DFT results

With SG4, we obtain for PuRh₃ [Pm3̄m] ((111) in-plane biaxial strain of +3.6%) (remark: without LO-TO splitting) a top optical phonon of 191 cm-1.
With HSE12, we obtain for Hf2N2Se [Immm] a computed band gap of 3.22 eV.
Calculations on Ta₅Ag₃ [C2/m] with LAK yield a density of states within about 0.2 eV of the Fermi level of 0.794 states/eV per atom.
With r2SCAN meta-GGA, we obtain for Pd₆AuAl₂ [Fmmm] a density of 11.03 g/cm³, a mean distance to the nearest neighbour of 2.620 Å, a lattice constant a of 4.150 Å, a lattice constant b of 10.42 Å, a lattice constant c of 12.39 Å and a mean distance from the Au site to its 12 nearest neighbours of 2.746 Å.